Task: estimate the diffusion Monte Carlo on cohesion (with LDA's fixed nodes, against r2SCAN) result for Mg2PN3 (Cmc21).
Answer: cohesive energy correction ΔE_coh from diffusion quantum Monte Carlo -0.03 eV per atom

Task: estimate the r2SCAN+U result for MnTi2O5 (Cmcm).
Answer: highest magnetic moment on any atom 4.07 μB, saturation magnetisation μ_0M_s 0.00 T and energy of the lowest non-ferromagnetic order relative to the ferromagnetic state -12.4 meV per magnetic atom

Task: estimate the the relaxation of a second structure type (r2SCAN) result for RhPdSb (P4/nmm).
Answer: DFT energy gap shift ΔE_g on adopting the C1_b (half-Heusler) structure 0.00 eV and volume difference of the half-Heusler phase relative to the original structure 6.0 %

Task: estimate the r2SCAN+rVV10 result for CuZn2GaTe4 (I-42m).
Answer: formation energy -0.42 eV per atom